Simulation summary

Q: What does GGA-PBEsol give for the band of the bend of CH bonded to two C and Hf (the 2nd highest in wavenumber of 5 such; 3 modes per cell) at the reacting site after the step N-H* + Hf(MeCp)2Me(OMe) → N-Hf(MeCp)2(OMe)* + CH4 on β-Si3N4(0001) with 6.0 NH2/nm² and 6.0 NH/nm² (1.5 nm² cell) (remark: not checked against measurements; the product may have lower forms; rough, from few k-points)?
A: The IR band intensity per simulation cell (sum over both field directions parallel to the surface) is 9.2 km/mol.

Q: What does r²SCAN+rVV10 give for the band of the wag of CH2 bonded to two C (one mode per cell) at the reacting site after the step Si-H* + Si(nPr)(OMe)3 → Si-Si(nPr)(OMe)2* + MeOH on hydrogen-terminated silicon (100)-(2×1) with one hydrogen atom at each end of every dimer (1.2 nm² cell) (remark: not checked against measurements; this method's intensities are noisy on Si and Ge, and weak ones by twofold or more; the product may have lower forms)?
A: The integrated IR absorption intensity per cell, polarised along the surface normal is 2.3 km/mol.

Task: estimate the GGA-PBEsol result for the band of the Si-O stretch of OH bonded to Si (mixed with the motion of the slab's own bonds; one mode per cell) at the reacting site after the step O-H* + SiMe3Cl → O-SiMe2Cl* + CH4 on hydroxylated α-cristobalite SiO2(101) (single silanols, 4.9 OH/nm²) (1.6 nm² cell) (remark: not checked against measurements; the product may have lower forms; rough, from few k-points).
Answer: IR band intensity per simulation cell (sum over both field directions parallel to the surface) 72 km/mol

Q: What does r²SCAN+rVV10 give for the band of the bend of OH bonded to Al (the lower in wavenumber of 2 such; one mode per cell) on Al2O3 (amorphous, surface OH: 7.2 nm⁻²) (1.1 nm² cell) (remark: not checked against measurements; one small patch, and a learned potential made the glass; less sure, as it couples to atoms that were held)?
A: The integrated IR absorption intensity per cell, polarised along the surface normal is 46 km/mol.